Calculated properties

[a mean-field microkinetic model on rev-vdW-DF2 (worse than guessing on published processes)] thermal ALD of PtSi on Si-terminated PtSi(011) (axes b < a < c) from Pt(acac)2, then SiHCl3, then H2, doses: 10 Pa for 2 s then 100 Pa for 10 s then 100 Pa for 10 s, with 5 s purges, acac: acetylacetonate (remark: this model missed its lab check; the model has no sink for the precursor's carbon, so any that stays limits growth; saturation is unsure, as dense layers rebuild the surface; no growth of PtSi, with solid SiO2 favoured; that may be false, as this functional puts deposition too far uphill; deposition starts late, within 200 more cycles): net Pt GPC at 300 °C = 0.015 atoms/nm², net Si GPC at 300 °C = 0.0068 atoms/nm²
[a mean-field microkinetic model on rev-vdW-DF2 (worse than guessing on published processes)] thermal ALD of platinum on the (111) surface of Pt from trimethyl(cyclopentadienyl)platinum(IV) and then O2, doses: 10 Pa for 2 s then 100 Pa for 10 s, with 5 s purges (remark: this model missed its lab check; the precursor already loosens a ligand as it lands; the model has no sink for the precursor's carbon, so any that stays limits growth; self-limited growth): net Pt GPC at 300 °C = 2.5 atoms/nm², net Pt GPC at 400 °C = 2.3 atoms/nm²